First-principles data

According to r²SCAN+rVV10, the reaction Ge-O + HBr → Ge-Br + H-O of one molecule with one Ge-O bond in GeO2 in non-crystalline form (attack at the Ge of one GeO4 unit, 1.76 Å bond taken as typical, leaving O shared by 2 Ge with a bridging angle of 116°) (remark: this method missed its lab check on reaction energies; a learned potential made the glass; the attacked bond doesn't fully break) has a change in Gibbs free energy on reaction at 1 bar per gaseous species and 25 °C of 1.01 eV, a change in Gibbs free energy on reaction at 1 bar per gaseous species and 400 °C of 1.59 eV and a change in Gibbs free energy on reaction at 1 bar per gaseous species and 900 °C of 2.33 eV.
According to r²SCAN+rVV10, the reaction Si-N + CH3OH → Si-OCH3 + H-N of one molecule with one Si-N bond in a-SiOCN (11 at.% H, Si40O40N18C10H14 supercell) (one site chosen for a low-lying product: 1.75 Å bond, attacked Si with 2 O and 2 N neighbors, leaving N with 3 Si neighbors, angles to the bond 125° and 126°) (remark: this method missed its lab check on reaction energies; the glass is a bond-switching model) has a change in Gibbs free energy on reaction at 1 bar per gaseous species and 25 °C of -0.87 eV, a change in Gibbs free energy on reaction at 1 bar per gaseous species and 400 °C of -0.18 eV and a change in Gibbs free energy on reaction at 1 bar per gaseous species and 900 °C of 0.69 eV.
According to r²SCAN+rVV10, the reaction Se-Se + H2O → Se-OH + H-Se of one molecule with one Se-Se bond in As2Se3 in non-crystalline form (reacting bond 2.36 Å long, chosen for a low transition-state energy, attacked atom Se bonded to 1 Se and 1 As, leaving atom Se bonded to 1 Se and 1 As, angle 99° to the bond) (remark: this method missed its lab check on reaction energies; a learned potential made the glass) has a change in Gibbs free energy on reaction at 1 bar per gaseous species and 25 °C of 1.42 eV, a change in Gibbs free energy on reaction at 1 bar per gaseous species and 400 °C of 1.96 eV and a change in Gibbs free energy on reaction at 1 bar per gaseous species and 900 °C of 2.62 eV.
At the r²SCAN+rVV10 level, the reaction Na-O + NH3 → Na-NH2 + H-O of one molecule with one Na-O bond in Na2Si2O5 in non-crystalline form (at a representative 2.33 Å Na–O bond, with the attacked Na coordinated by 5 O, and the leaving O by 1 Si and 3 Na at 94°, 101° and 113° to that bond) (remark: this method missed its lab check on reaction energies; a learned potential made the glass; other bonds change too; the search is unsure in glasses with a metal; the attacked bond doesn't fully break) shows a change in Gibbs free energy on reaction at 1 bar per gaseous species and 25 °C of 2.17 eV, a change in Gibbs free energy on reaction at 1 bar per gaseous species and 400 °C of 2.78 eV and a change in Gibbs free energy on reaction at 1 bar per gaseous species and 900 °C of 3.55 eV.
At the r²SCAN+rVV10 level, the reaction Si-Si + HBr → Si-Br + H-Si of one molecule with one Si-Si bond in SiOₓ glass (x = 1.75, simulated as Si40O70) (representative site, bond length 2.35 Å, first shell of attacked Si: 3 O + 1 Si, first shell of leaving Si: 3 O + 1 Si at 106°, 109°, 117° to the bond) (remark: this method missed its lab check on reaction energies; the glass is a bond-switching model; other bonds change too) shows a change in Gibbs free energy on reaction at 1 bar per gaseous species and 25 °C of 1.47 eV, a change in Gibbs free energy on reaction at 1 bar per gaseous species and 400 °C of 2.07 eV and a change in Gibbs free energy on reaction at 1 bar per gaseous species and 900 °C of 2.85 eV.
According to r²SCAN+rVV10, the reaction Hf-O + NH3 → Hf-NH2 + H-O of one molecule with one Hf-O bond in HfAl2O5 in non-crystalline form (one typical site with d(Hf–O) = 2 Å, CN(attacked Hf) = 7 O, CN(leaving O) = 1 Al + 2 Hf, angles at O = 103° and 121° to this bond) (remark: this method missed its lab check on reaction energies; a learned potential made the glass; other bonds change too; the search is unsure in glasses with a metal; the attacked bond doesn't fully break) has a change in Gibbs free energy on reaction at 1 bar per gaseous species and 25 °C of 2.15 eV, a change in Gibbs free energy on reaction at 1 bar per gaseous species and 400 °C of 2.81 eV and a change in Gibbs free energy on reaction at 1 bar per gaseous species and 900 °C of 3.66 eV.
According to r²SCAN+rVV10, the reaction Si-O + HBr → Si-Br + H-O of one molecule with one Si-O bond in Si4O5N2 in non-crystalline form (for one 1.62 Å Si–O bond selected for low transition-state energy, attacked Si coordinated by 2 O and 2 N, leaving O by 2 Si, Si–O–Si angle 132°) (remark: this method missed its lab check on reaction energies; a learned potential made the glass; the attacked bond doesn't fully break) has a change in Gibbs free energy on reaction at 1 bar per gaseous species and 25 °C of 0.74 eV, a change in Gibbs free energy on reaction at 1 bar per gaseous species and 400 °C of 1.34 eV and a change in Gibbs free energy on reaction at 1 bar per gaseous species and 900 °C of 2.10 eV.
At the r²SCAN+rVV10 level, the reaction Ti-O + NH3 → Ti-NH2 + H-O of one molecule with one Ti-O bond in TiSi2O6 in non-crystalline form (local geometry of one site selected for a low transition state: Ti–O 1.82 Å, Ti–O–Ti 131°, 4 O nearest neighbours at the attacked Ti, 2 Ti at the leaving O) (remark: this method missed its lab check on reaction energies; a learned potential made the glass; other bonds change too; the search is unsure in glasses with a metal) shows a change in Gibbs free energy on reaction at 1 bar per gaseous species and 25 °C of 0.27 eV, a change in Gibbs free energy on reaction at 1 bar per gaseous species and 400 °C of 0.85 eV and a change in Gibbs free energy on reaction at 1 bar per gaseous species and 900 °C of 1.56 eV.
According to r²SCAN+rVV10, the reaction Si-C + H2S → Si-SH + H-C of one molecule with one Si-C bond in Si42C10O64 model of amorphous silicon oxycarbide containing 9 at.% carbon and no hydrogen (at a representative 1.93 Å Si–C bond, with the attacked Si coordinated by 2 O and 2 C, and the leaving C by 4 Si at 108°, 111° and 127° to that bond) (remark: this method missed its lab check on reaction energies; the glass is a bond-switching model) has a change in Gibbs free energy on reaction at 1 bar per gaseous species and 25 °C of 1.29 eV, a change in Gibbs free energy on reaction at 1 bar per gaseous species and 400 °C of 1.98 eV and a change in Gibbs free energy on reaction at 1 bar per gaseous species and 900 °C of 2.87 eV.
At the r²SCAN+rVV10 level, the reaction Sn-O + NH3 → Sn-NH2 + H-O of one molecule with one Sn-O bond in amorphous ZnSnO3 (at one 2.04 Å bond picked as typical, with the attacked Sn bonded to 6 O, and the leaving O to 2 Sn and 1 Zn at angles of 127° and 128° to the bond) (remark: this method missed its lab check on reaction energies; a learned potential made the glass; other bonds change too; the search is unsure in glasses with a metal; includes a lasting rearrangement of the glass) shows a change in Gibbs free energy on reaction at 1 bar per gaseous species and 25 °C of 1.59 eV, a change in Gibbs free energy on reaction at 1 bar per gaseous species and 400 °C of 2.27 eV and a change in Gibbs free energy on reaction at 1 bar per gaseous species and 900 °C of 3.12 eV.
According to r²SCAN+rVV10, the reaction Sn-O + HCl → Sn-Cl + H-O of one molecule with one Sn-O bond in SnO2 in non-crystalline form (single typical site: bond length 2.05 Å, Sn under attack with 6 O neighbors, departing O with 3 Sn neighbors and angles to the bond of 102° and 130°) (remark: this method missed its lab check on reaction energies; a learned potential made the glass; other bonds change too; the search is unsure in glasses with a metal; the molecule falls apart with no barrier; includes a lasting rearrangement of the glass) has a change in Gibbs free energy on reaction at 1 bar per gaseous species and 25 °C of 2.69 eV, a change in Gibbs free energy on reaction at 1 bar per gaseous species and 400 °C of 3.31 eV and a change in Gibbs free energy on reaction at 1 bar per gaseous species and 900 °C of 4.13 eV.